Computed values

compound & case & functional & remark & shortest In-Rh distance from the solute [Å] & Bader charge of the In solute [e] & Voronoi volume of the In solute [Å³] \\
\hline
In at the coincidence interface of Rh(111) with Al-terminated α-Al2O3(0001) & most stable site, one solute atom per 0.75 nm², matched at 3:1 surface cells, rotated by 30°, Al2O3 strained by -2.2% and -2.2% & r²SCAN & an idealized interface, with no sites tried inside the Al2O3; a lower structure may exist; a lower, rearranged form isn't counted; the host has moments that may be an artifact & 2.73 & 0.85 & 14.6 \\